formula; system; method; remark; result
freestanding HfO₂ membrane with (011) faces and 8 cation layers, derived from the polar oIII polymorph (Pca2_1); polar c direction, ε∥ = -1.5% (biaxial), both faces bare, their signs taken from the polarization as cut; PBEsol on r2SCAN+rVV10 geometries; "not checked against measurements; the film left that phase as it relaxed, and what it became depends on the search"; "surface excess energy per unit area, averaged over both sides and referenced to the equally strained crystal 1.312 J m-2; energy with respect to strain-free monoclinic bulk (P21/c) 447.5 meV per cation; electron potential energy in vacuum outside the positive polar surface minus that outside the negative one 0.00 eV"
a free-standing (111) film of 5 cation layers cut from polar orthorhombic (Pca21) Hf0.5Zr0.5O2; polar axis c, Hf and Zr in alternate planes, with 2 × (F⁻ added on the positive face and O replaced by F on the negative face) per 45 Å² cell; r2SCAN+rVV10; "not checked against measurements; includes the effect of the field from its faces' net charge; it may have no barrier to the lower form; only metastable"; "surface excess energy per unit area, averaged over the top and bottom surfaces and referenced to the crystal and free HF and H₂O at 0 K 0.666 J m-2; energy with respect to the bulk monoclinic (P21/c) phase and isolated HF and H₂O molecules at 0 K 227.5 meV per cation; reaction energy per pair of surface charges added to the bare film, consuming HF and releasing H₂O (negative = favorable) -2.822 eV; excess energy over the most stable geometry identified for the same slab 26 meV per cation"
freestanding ZrO₂ membrane with (001) faces and 4 cation layers, derived from the polar oIII polymorph (Pca2_1); polar axis [001], 2 H₂O added to each side of the 27 Å² surface cell, positive and negative refer to the as-cut polarization; r2SCAN+rVV10; "not checked against measurements; the film left that phase as it relaxed, and what it became depends on the search"; "slab energy in excess of the bulk crystal and free H₂O at 0 K, divided by the total area of both surfaces -0.154 J m-2; energy above the monoclinic bulk (space group P21/c), with H₂O referenced to the free molecule at 0 K -29.6 meV per cation"